When Ga2ZnPdSr [I-4m2, no. 119] is calculated with PBEsol+DMFT, the largest paramagnetic-state d-shell local moment at long times is 0.016 μB and the maximum instantaneous local moment of a d shell is 0.653 μB.

When a neutral Sb vacancy in CoNi2InSb [P-6m2] (30-atom cell) is calculated with PBEsol+DMFT, the largest paramagnetic-state d-shell local moment at long times is 1.138 μB and the maximum instantaneous local moment of a d shell is 1.705 μB.